Computed values

gas-phase dissociative electron attachment e⁻ + InMe2(GeH3) → InMe2 + GeH3⁻; CCSD(T)//ωB97X-D3(BJ) (remark: not checked against measurements); thermochemical threshold at 0 K 1.04 eV